* AgAs2Se2Tl3 (P-4m2, tetragonal): PET-OMAD-S (machine-learned potential) lowest optical phonon frequency at Γ (imaginary shown as negative) 26.79 cm^-1, average lattice thermal conductivity at 300 K 3.446 W/m-K, phonon thermal conductivity perpendicular to the c-axis at 300 K 3.895 W/m-K, c-axis component of the lattice thermal conductivity tensor at 300 K 2.547 W/m-K, direction-averaged lattice contribution to the thermal conductivity at 300 K with every element isotopically pure 3.459 W/m-K
* BaCuGaPd (R3m, rhombohedral), under biaxial strain of +1.5% in the (0001) plane: GGA-PBEsol lowest optical phonon frequency at Γ (imaginary shown as negative) 46.16 cm^-1
* Mo4Re2TaTi (R-3m, rhombohedral): PET-MAD-S 1.6 (machine-learned potential) lowest optical phonon frequency at Γ (imaginary shown as negative) 102.2 cm^-1
* Ir5Ru (Cmmm, orthorhombic), +3% biaxial strain in (001), no Poisson relaxation: SevenNet-l3i5 (machine-learned potential) lowest optical phonon frequency at Γ (imaginary shown as negative) 53.75 cm^-1
* AsBa2LuO6 (Fm-3m, cubic): vdW-DF2 lowest optical phonon frequency at Γ (imaginary shown as negative) 119.2 cm^-1
* As2Ge2Te5 (P-3m1, trigonal), uniaxial strain ∥ [11-20]: -0.75%: rVV10 lowest optical phonon frequency at Γ (imaginary shown as negative) -76.97 cm^-1
* MgHfZn4 (P6/mmm): GGA-PBEsol lowest optical phonon frequency at Γ (imaginary shown as negative) 101.1 cm^-1, phonon-limited basal-plane resistivity at 300 K 11.61 μΩ-cm, phonon contribution to the c-axis resistivity at 300 K 10.06 μΩ-cm, electron-phonon interaction constant lambda 0.273, electron mean free path at 300 K 12.37 nm
* PbS4Sr2 (P2_1/m, monoclinic): GGA-PBEsol lowest optical phonon frequency at Γ (imaginary shown as negative) -84.23 cm^-1
* SSeTe2Zr2 (P3m1, trigonal): r²SCAN+rVV10 lowest optical phonon frequency at Γ (imaginary shown as negative) 23.75 cm^-1
* Al2GaInN4 (Amm2, orthorhombic): HSE lowest optical phonon frequency at Γ (imaginary shown as negative) 117.0 cm^-1
* Sc6Sn2C (Fm-3m): HSE lowest optical phonon frequency at Γ (imaginary shown as negative) 108.1 cm^-1
* PbSSeSn (P2/m, monoclinic), under biaxial strain of +1.6% in the (010) plane: r²SCAN lowest optical phonon frequency at Γ (imaginary shown as negative) -100.1 cm^-1
* AuSSrTe2Y (Cmcm, orthorhombic), cell parameters taken from SrLaAuSTe2: r²SCAN lowest optical phonon frequency at Γ (imaginary shown as negative) -32.52 cm^-1
* AgCuGeS4Zn (I-4, tetragonal), +2.25% [110]/[001] shear strain: r²SCAN lowest optical phonon frequency at Γ (imaginary shown as negative) 57.67 cm^-1
* Br2HIRb4 (P2/m, monoclinic): MACE-MPA-0 (machine-learned potential) lowest optical phonon frequency at Γ (imaginary shown as negative) 29.56 cm^-1
* AgZn2Zr3 (P4mm, tetragonal): MACE-MPA-0 (machine-learned potential) lowest optical phonon frequency at Γ (imaginary shown as negative) 71.58 cm^-1
* WFe2Ni (P4/mmm): GGA-PBEsol lowest optical phonon frequency at Γ (imaginary shown as negative) 155.1 cm^-1
* KCdSb (P63/mmc): GGA-PBEsol lowest optical phonon frequency at Γ (imaginary shown as negative) 27.24 cm^-1
* Ta2WCN2 (Pm): PET-OMAD-S (machine-learned potential) lowest optical phonon frequency at Γ (imaginary shown as negative) 142.6 cm^-1
* Ga2HfZr (Amm2, orthorhombic): PET-OMAD-S (machine-learned potential) lowest optical phonon frequency at Γ (imaginary shown as negative) 94.47 cm^-1
* AlAuS2 (Pccm, orthorhombic): rev-vdW-DF2 lowest optical phonon frequency at Γ (imaginary shown as negative) 39.73 cm^-1
* AlGaInSb4Y (Pm, monoclinic): r²SCAN lowest optical phonon frequency at Γ (imaginary shown as negative) 22.57 cm^-1
* Cd2P3SbSi2 (C2, monoclinic): GGA-PBEsol lowest optical phonon frequency at Γ (imaginary shown as negative) 52.63 cm^-1
* Au2KRb (P4/mmm, tetragonal): PET-OMAD-S (machine-learned potential) lowest optical phonon frequency at Γ (imaginary shown as negative) 41.20 cm^-1